Calculated properties

amorphous InGaZnO4 of low density (4.75 g/cm³), In atom (bonded to 5 O at 2.01 to 2.42 Å), defect-free, quenched sample 5
functional: r²SCAN with semicore states
remark: such values missed their lab check, which had only other elements; a learned potential made the glass
C_Q(¹¹⁵In): 304 MHz